First-principles data

NbSbS4 [Cmm2] was studied in the RPA on parting layers (on PBEsol's orbitals, with r²SCAN+rVV10's spacing and relaxation), where its exfoliation energy by the RPA equals 19.2 meV/Å².
Within the RPA on parting layers (on PBEsol's orbitals, with r²SCAN+D4's spacing and relaxation), MoSiN3H [R3m] is found to have an exfoliation energy by the RPA of 31.7 meV/Å².